Computed values

r2SCAN run on BiInAu2 in #187 (remark: doubtful) finished: energy relative to the composition-weighted average of AuBi and AuIn in their P63/mmc forms = 10.68 meV per atom
r2SCAN+SOC run on Bi5InAu6 in #155 (remark: doubtful) finished: energy relative to the composition-weighted average of AuBi and AuIn in their P63/mmc forms = 0.344 meV per atom